DFT-PBEsol predicts that Cs2HgSiSe4 (I-42m) has a calculated smallest direct gap of 1.855 eV.
DFT-PBEsol predicts that BeHg3S4 (I-42m) (-1% (001) biaxial strain) has a calculated smallest direct gap of 0.430 eV.
TASK gives Ba2Sc2O5 (P4/mmm) a calculated smallest direct gap of 3.039 eV.
hybrid DFT (HSE06) gives CaCdF4 (I41/amd) a calculated smallest direct gap of 6.577 eV.
HSE06+D3 predicts that CaAgSeCl (R-3m) (+1.5% (0001) biaxial strain) has a calculated smallest direct gap of 2.625 eV, an energy relative to the unstrained cell of 2.468 meV/atom and a mean in-plane stress, positive in tension of 1.063 GPa.
hybrid DFT (HSE06) predicts that SrCuH3 (Cmc21) has a calculated smallest direct gap of 2.069 eV.
DFT (LDA) predicts that MgLa2GeO6 (R-3) (+3% uniaxial strain along [11-20]) (remark: doubtful) has a calculated smallest direct gap of 3.822 eV.
QSGW predicts that Sc2AlN3 (I4/mmm) (+2.25% uniaxial strain parallel to [001]) has a calculated smallest direct gap of 2.012 eV.